Computed values

[HSE06 on r2SCAN geometries] a-InGaZnO4, O atom (neighbours Ga at 1.85 Å (which has 4 O), Ga at 1.85 Å (3 O), In at 2.14 Å (6 O); 2.84 Å from the defect) at an O vacancy holding one H (charge 0; as H on metal; the missing O was bonded to 1 In, 1 Ga and 2 Zn; nearest metals Ga at 2.0 Å, Zn at 2.2 Å, In at 2.3 Å, Zn at 2.4 Å and In at 3.5 Å) (remark: not checked against measurements; a learned potential made the glass; it may ionize in a larger cell; this form is never the stable one in HSE06): ¹⁷O isotropic hyperfine coupling constant = -59.3 MHz, smallest-magnitude principal value of the ¹⁷O hyperfine tensor = -50.9 MHz, oxygen-17 principal hyperfine parameter A of intermediate magnitude = -51.1 MHz, largest-magnitude principal value of the ¹⁷O hyperfine tensor = -75.9 MHz
[LAK on r2SCAN geometries] gallium zinc oxide (amorphous, 1 Ga per 5 Zn), O atom (neighbours Ga at 1.81 Å (which has 4 O), Ga at 1.86 Å (3 O), Zn at 1.98 Å (4 O); 3.56 Å from the defect) at an O vacancy holding one H (charge 0; as H on metal; the missing O was bonded to 1 Ga and 3 Zn; nearest metals Zn at 1.6 Å, Ga at 1.9 Å, Zn at 2.3 Å, Zn at 2.3 Å and Ga at 3.2 Å) (remark: not checked against measurements; a learned potential made the glass; it may ionize in a larger cell; this form is never the stable one in HSE06): ¹⁷O isotropic hyperfine coupling constant = -66.3 MHz, smallest-magnitude principal value of the ¹⁷O hyperfine tensor = -56.3 MHz, oxygen-17 principal hyperfine parameter A of intermediate magnitude = -56.9 MHz, largest-magnitude principal value of the ¹⁷O hyperfine tensor = -85.7 MHz